PBEsol on HSE06 geometries run on monoclinic InGaZnO4 (space group P2/m), v_In, Ga and Zn ordered in rows, charge -2, spin 1/2, on the In site with 6 O at a mean 2.19 Å, about Cs symmetry, nucleus: In with 6 O at 2.11 to 2.29 Å, 3.97 Å from the atom with the most spin, mean of 2 alike (remark: the isotropic part lacks core polarization) finished: ¹¹⁵In isotropic hyperfine constant = -15.2 MHz, ¹¹⁵In dipolar hyperfine coupling T (A∥ = A_iso + 2T) = 0.13 MHz
PBEsol on HSE06 geometries run on bixbyite In2O3 (space group Ia-3), F_i-F_i complex, charge -1, spin 1/2, about C1 symmetry, nucleus: In with 1 F at 2.16 Å and 6 O at 2.16 to 2.26 Å, 2.16 Å from the atom with the most spin (remark: the isotropic part lacks core polarization) finished: ¹¹⁵In isotropic hyperfine constant = -79.4 MHz, ¹¹⁵In dipolar hyperfine coupling T (A∥ = A_iso + 2T) = -1.24 MHz